Computed values

Calculations on the aqueous reduction reaction [AsO2(C2O4)(OH)]²⁻ + 2 H⁺ + 2 e⁻ ⟶ [AsO(C2O4)(OH)]²⁻ + H2O (ligand, in any protonation state: oxalate) with PBE0-D3(BJ)/SMD//B3LYP-D4 with 12 explicit outer waters (remark: the method's mean absolute error on like measurements is 0.19 V) yield an E°_red (vs. SHE) of 0.41 V. Calculations on the product-side complex in the gas-phase protolytic ligand exchange ZrF3I + HI → ZrF2I2 + HF (S = 0) with ωB97X-D3(BJ) yield a distance between the H and F atoms that become bonded in the reaction of 0.95 Å and a hydrogen-fluorine bond order from Mayer analysis for the bond that the reaction forms of 0.87. Calculations on CN on N-precovered Ir(111) (5.8 N/nm²) (A = 1.03 nm²) with optB88-vdW//rev-vdW-DF2 (remark: the same calculation in rev-vdW-DF2 missed its lab check on clean surfaces) yield a formation energy referenced to gas-phase CH4, NH3 and H2 of 2.61 eV and a ΔE_ads relative to the clean surface (positive = weaker adsorption) of 0.26 eV. Calculations on a C atom (in C4H12NSi; bonded to 3 H and Si) of reacted SiMe2(NMe2)2 (split into C4H12NSi (on Ta), C2H5N (on Ta) and H (on Ta)) on pristine tantalum (110) substrate (adsorbed at a surface density of 0.81 × 10¹⁴ per cm²) with RPBE ΔSCF on r2SCAN+rVV10 geometries (remark: not checked against measurements; other products may be lower) yield a C 1s CLS (reference: C bonded to 3 H and Si in gaseous BDMADMS, adsorbate-free surface WF added) of -0.69 eV. Calculations on a Si dangling bond (backed by three Si) (charge -1; 0.4 Å into the Si from the Si/SiO2 interface at the channel's lower face; nearest its centre are Si at 0.0 Å, Si at 2.3 Å and Si at 2.4 Å) in a stack of ZrO2/SiO2 on Si(001) with PBEsol on HSE06 geometries (remark: atoms' shifts narrowly missed their lab check; one small model of the interface) yield a Si 2p ΔBE due to the defect (initial state, single atom, r = 0.0 Å from the defect centre) of -0.90 eV, a Si 2p ΔBE due to the defect (initial state, single atom, r = 2.3 Å from the defect centre) of -0.35 eV, a defect-induced initial-state Si 2p binding-energy shift for one atom 2.4 Å from the defect center (lower-valued of 2 site types at that distance) of -0.50 eV, an initial-state contribution to the defect-induced Si 2p binding-energy shift ΔE_B of an individual atom 2.4 Å from the defect center (algebraically higher of 2 distinct shifts at that distance) of -0.33 eV, an O 1s ΔBE due to the defect (initial state, single atom, r = 3.4 Å from the defect centre) of -0.23 eV and a defect-induced initial-state O 1s binding-energy shift for one atom 3.5 Å from the defect center (lower-valued of 2 site types at that distance) of -0.37 eV. Calculations on an H interstitial near where HfO2 meets the (0001) face of GaN (N-face (000-1) GaN/HfO2 interface 2, 2.4 Å on the GaN side, bonded to 1 N in charge state +1, to 3 Ga in charge state -1) with TASK (remark: one site in one model; shallow levels aren't counted; its depth differs with its charge) yield a thermodynamically stable charge state for E_F at the GaN valence band maximum of 1 e and a favored charge state under n-type-limit conditions, E_F = E_C of GaN of -1 e. With LDA, we obtain for a HfSe2-supported ZrSSe layer (Se-Zr-S bottom to top) under the AbC AcB → AbC BaC sliding transition (stacking sequence read from the bottom up, capital letters denote anions, lattice-matched by strain) (remark: not checked against measurements; rough, as the gap is nearly or fully closed) a Δ(V_vac,top − V_vac,bottom) of -223.5 mV, a switchable vertical polarization in 2D (half the absolute difference in areal dipole density between the two states) of 0.989 pC/m, a sliding barrier out of AbC BaC stacking of 13.07 meV per unit cell, a sliding barrier per unit area out of AbC BaC stacking of 1.123 meV/Å², a sliding barrier out of AbC AcB stacking of 13.03 meV per unit cell and a peak interlayer shear stress out of AbC BaC stacking of 270 MPa. Calculations on interstitial H in PbZrO3 in Pbam with r2SCAN yield a nearest-neighbour distance d_NN of H (neighbour: O), charge +1 of 0.97 Å and a nearest-neighbour distance d_NN of H (neighbour: O), charge -1 of 2.17 Å. With DLPNO-CCSD(T)/CBS//B3LYP-D4 plus ωB97M-V/SMD solvation with no outer waters and a literature proton hydration energy, we obtain for aqueous dissociation ([Sn(NH3)(H2O)4]^2+ = [Sn(NH3)(OH)(H2O)2]^+ + H2O + H^+) (remark: the same calculation in ωB97M-V/SMD missed its lab check; the method's mean absolute error on like measurements is 4.4 log units) a negative base-10 logarithm of the acid dissociation constant at 25 °C of -2.4. Calculations on CH3CH2OH adsorbed on the (111) surface of Rh precovered with 2.5 Me-amd per nm² (1.57 nm² cell, Me-amd: N,N'-dimethylacetamidinate) with rev-vdW-DF2 yield a net charge of the adsorbed species by Bader analysis of -0.09 e, a change in work function due to adsorption of 0.18 eV and a highest adsorbate normal-mode frequency (harmonic approximation) of 3265 cm^-1. Calculations on a Cl atom (bonded to Si, and to W of the surface; one of 3 alike) of intact adsorbed SiCl4 on pristine tungsten (110) substrate (adsorbed at a surface density of 0.88 × 10¹⁴ per cm²) with r2SCAN ΔSCF on r2SCAN+rVV10 geometries (remark: not checked against measurements; at best metastable, as a reacted form is lower) yield a ΔBE(Cl 2p3/2) vs. Cl bonded to Si in SiCl4(g) (adsorbate-free surface work function Φ added) of -1.04 eV, a Cl 2p3/2 BE shift, initial-state part (adsorbate-free surface WF added, reference: Cl bonded to Si in gas-phase SiCl4) of 1.70 eV and a Cl 2p3/2 BE shift due to final-state effects, referenced to Cl bound to Si in SiCl4 vapor (WF of the adsorbate-free surface added to the BE) of -2.74 eV. With ωB97M-V//ωB97X-D3(BJ), we obtain for gaseous VEt3(OH) (name: triethyl(hydroxo)vanadium) a change in cation energy upon geometry optimization from the neutral structure of -0.41 eV and an anion relaxation energy (E_relaxed − E_neutral geometry) of -0.48 eV.